Computed values

When Si substituting for Al in Y3AlN in Pm-3m (1 in 8) is calculated with r²SCAN+SOC, the substitution energy is -0.01 eV.
When Cd2STe3Zn2 in Cmm2, #35 is calculated with DFT (PBEsol), the atomic volume is 28.5 Å3/atom.
When the (0 0 1) AuSn2 surface in C2/c, #15 (10.7 Å film) is calculated with r2SCAN meta-GGA, the mean NN distance is 2.773 Å, the film thickness measured between the outermost atomic centers is 9.005 Å and the closest atom–atom distance is 2.719 Å.
We ran DFT (PBEsol) on Co7Fe2Si3 in Immm, #71 and found that its magnetic moment is 1.17 μ_B/atom.
We ran r2SCAN meta-GGA on the (1 1 0) Heusler NbNi2Sn surface (8.7 Å film) and found that its mean NN distance is 2.536 Å, its film thickness measured between the outermost atomic centers is 7.167 Å and its closest atom–atom distance is 2.473 Å.
We ran r²SCAN+SOC on La2Pd6Zn in P-3m1 and found that its atomic volume is 18.9 Å3/atom.
When the (1 0 0) β-O2Pt surface in Pnnm, #58 (13.4 Å film) is calculated with HSE06 hybrid DFT, the calculated E_g (direct) is 0.151 eV.
When a neutral O interstitial in Nb3Cu in P4/nmm (32-atom cell, Cu-rich) is calculated with HSE06 hybrid DFT (remark: doubtful: it includes the strain energy of another functional's geometry), the formation enthalpy is -3.30 eV.